Computed values

Calculations on a (100)-oriented orthorhombic LiEuO2 surface (space group Pnma) (d_slab = 16.9 Å) with DFT-r2SCAN yield a surface energy σ of 1.18 J m⁻².
With rVV10, we obtain for a (11-20)-oriented rhombohedral ZnInAsSe surface (space group R3m) (d_slab = 16.7 Å) (remark: doubtful: it includes the strain energy of another functional's geometry) a surface energy σ of 0.52 J m⁻².
Calculations on the (101) surface of Nb5Mo4Cu (space group P4/mmm) (9.4 Å film) with DFT (LDA) (remark: doubtful: it includes the strain energy of another functional's geometry) yield a surface energy σ of 3.44 J m⁻².
Calculations on a (100)-oriented orthorhombic Ga2BAs2Sb surface (space group Imm2) (d_slab = 9.7 Å) with DFT-r2SCAN yield a surface energy σ of 0.74 J m⁻².
With EAM (force field), we obtain for a (110)-oriented tetragonal WFe5Al4 surface (space group P4/mmm) (d_slab = 8.1 Å) a surface energy σ of 1.55 J m⁻².
With DFT-PBEsol, we obtain for the (110) surface of BeCd2O3 (space group Cmc21) (10.0 Å film) a surface energy σ of 1.79 J m⁻².
Calculations on a (11-20)-oriented rhombohedral Rb2K2CdP2 surface (space group R-3m) (d_slab = 5.8 Å) with MACE-MPA-0 (machine-learned potential) yield a surface energy σ of 0.17 J m⁻².
With DFT (LDA), we obtain for a (010)-oriented monoclinic Zn2SeTe surface (space group Cm) (d_slab = 10.4 Å) (remark: doubtful: it includes the strain energy of another functional's geometry) a surface energy σ of 0.43 J m⁻².